{"compound": "NiO", "space_group": "Fm-3m", "system": "biaxially strained by +1.6% in the (001) plane", "method": "PBEsol", "remark": "not the ground state; doubtful", "lowest q = 0 optical phonon frequency ν_opt (minus sign if imaginary) [cm⁻¹]": 276.4}
{"compound": "BaPt3B", "space_group": "P4mm", "method": "PET-OMat-S (machine-learned potential)", "lowest q = 0 optical phonon frequency ν_opt (minus sign if imaginary) [cm⁻¹]": 76.73}
{"compound": "Ru2PtNiAl4", "space_group": "P4mm", "method": "PBEsol", "lowest q = 0 optical phonon frequency ν_opt (minus sign if imaginary) [cm⁻¹]": 78.18}
{"compound": "ordered Hg0.5Zn0.5S0.5Se0.5", "space_group": "P2/m", "method": "PET-OMat-S (machine-learned potential)", "lowest q = 0 optical phonon frequency ν_opt (minus sign if imaginary) [cm⁻¹]": -142.7}
{"compound": "Lu2SbO2", "space_group": "I4/mmm", "method": "SevenNet-0 (machine-learned potential)", "lowest q = 0 optical phonon frequency ν_opt (minus sign if imaginary) [cm⁻¹]": 41.44}
{"compound": "Cs2AuAs", "space_group": "Cmcm", "method": "SG4", "lowest q = 0 optical phonon frequency ν_opt (minus sign if imaginary) [cm⁻¹]": 33.98}
{"compound": "Sr2GaP2O8F2", "space_group": "P2_1/c", "system": "+1.5% biaxial strain parallel to (001), zero out-of-plane strain", "method": "PBEsol", "lowest q = 0 optical phonon frequency ν_opt (minus sign if imaginary) [cm⁻¹]": 56.61}
{"compound": "CoNi4Au3", "space_group": "Cmmm", "method": "EAM (force field)", "lowest q = 0 optical phonon frequency ν_opt (minus sign if imaginary) [cm⁻¹]": 60.72}
{"compound": "Zr2Ti2W3N7", "space_group": "R3m", "method": "PET-OMat-S (machine-learned potential)", "lowest q = 0 optical phonon frequency ν_opt (minus sign if imaginary) [cm⁻¹]": 62.41}
{"compound": "SnS2", "system": "sheet, +2.4% biaxial strain in its plane", "method": "LDA", "lowest q = 0 optical phonon frequency ν_opt (minus sign if imaginary) [cm⁻¹]": 195.8}
{"compound": "C8H10", "space_group": "Pbca", "system": "biaxially strained by -4.5% in the (100) plane", "method": "LDA", "lowest q = 0 optical phonon frequency ν_opt (minus sign if imaginary) [cm⁻¹]": 24.32}
{"compound": "CdPtSn", "space_group": "F-43m", "method": "rVV10", "lowest q = 0 optical phonon frequency ν_opt (minus sign if imaginary) [cm⁻¹]": 121.9}
{"compound": "NiCu8In5", "space_group": "Amm2", "method": "MACE-MPA-0 (machine-learned potential)", "lowest q = 0 optical phonon frequency ν_opt (minus sign if imaginary) [cm⁻¹]": 25.82}
{"compound": "BaSr2Ca3O6", "space_group": "C2", "method": "MACE-MPA-0 (machine-learned potential)", "lowest q = 0 optical phonon frequency ν_opt (minus sign if imaginary) [cm⁻¹]": -25.42}
{"compound": "C11H12FAtN4O3", "space_group": "P1", "method": "rVV10", "remark": "doubtful: the cell isn't fully relaxed", "lowest q = 0 optical phonon frequency ν_opt (minus sign if imaginary) [cm⁻¹]": 41.14}
{"compound": "Ba2BiAsO6", "space_group": "Fm-3m", "method": "PBEsol", "remark": "doubtful", "lowest q = 0 optical phonon frequency ν_opt (minus sign if imaginary) [cm⁻¹]": -35.08}
{"compound": "C6H15N3O7", "space_group": "P2_1", "system": "at 3 GPa", "method": "HSE06+D3(BJ)", "lowest q = 0 optical phonon frequency ν_opt (minus sign if imaginary) [cm⁻¹]": 37.09}
{"compound": "Hg2ZnTe3", "space_group": "Immm", "method": "SevenNet-0 (machine-learned potential)", "lowest q = 0 optical phonon frequency ν_opt (minus sign if imaginary) [cm⁻¹]": -71.42}
{"compound": "InAl3NSb3", "space_group": "Pmm2", "method": "r2SCAN", "lowest q = 0 optical phonon frequency ν_opt (minus sign if imaginary) [cm⁻¹]": -82.75}
{"compound": "TePCl", "space_group": "P3m1", "method": "PBEsol+D3", "lowest q = 0 optical phonon frequency ν_opt (minus sign if imaginary) [cm⁻¹]": 121.6}
{"compound": "Y4TiSb5", "space_group": "I4/m", "method": "MACE-MPA-0 (machine-learned potential)", "lowest q = 0 optical phonon frequency ν_opt (minus sign if imaginary) [cm⁻¹]": 44.65}
{"compound": "MnFeF6", "space_group": "R-3", "method": "r2SCAN", "remark": "not the ground state", "lowest q = 0 optical phonon frequency ν_opt (minus sign if imaginary) [cm⁻¹]": -403.1}
{"compound": "ordered AlP0.625As0.375", "space_group": "Amm2", "method": "PET-OMat-S (machine-learned potential)", "lowest q = 0 optical phonon frequency ν_opt (minus sign if imaginary) [cm⁻¹]": 77.28}
{"compound": "Nb5Mn3", "space_group": "P4/mmm", "method": "PET-OMat-S (machine-learned potential)", "lowest q = 0 optical phonon frequency ν_opt (minus sign if imaginary) [cm⁻¹]": 65.26}
{"compound": "Hf2Te3SeCl4", "space_group": "Cm", "method": "SevenNet-l3i5+D3(BJ) (machine-learned potential)", "lowest q = 0 optical phonon frequency ν_opt (minus sign if imaginary) [cm⁻¹]": 41.25}
{"compound": "wurtzite HgTe", "method": "MACE-MPA-0 (machine-learned potential)", "lowest q = 0 optical phonon frequency ν_opt (minus sign if imaginary) [cm⁻¹]": 24.06}
{"compound": "Cu2TeI6", "space_group": "R-3", "method": "rVV10", "lowest q = 0 optical phonon frequency ν_opt (minus sign if imaginary) [cm⁻¹]": 30.56}
{"compound": "CuAlTe2", "space_group": "Pmn2_1", "method": "PBEsol", "lowest q = 0 optical phonon frequency ν_opt (minus sign if imaginary) [cm⁻¹]": 42.62}
{"compound": "FeNi4", "space_group": "I4/m", "method": "PBEsol", "lowest q = 0 optical phonon frequency ν_opt (minus sign if imaginary) [cm⁻¹]": 201.2}
{"compound": "Ca2Ag", "space_group": "Pnma", "method": "PET-OMAD-S (machine-learned potential)", "lowest q = 0 optical phonon frequency ν_opt (minus sign if imaginary) [cm⁻¹]": 30.59}
{"compound": "C18Cl12", "space_group": "C2/c", "method": "rVV10", "lowest q = 0 optical phonon frequency ν_opt (minus sign if imaginary) [cm⁻¹]": 18.63}
{"compound": "VNi5Cu2", "space_group": "I4/mmm", "method": "MACE-MPA-0 (machine-learned potential)", "lowest q = 0 optical phonon frequency ν_opt (minus sign if imaginary) [cm⁻¹]": 138.3}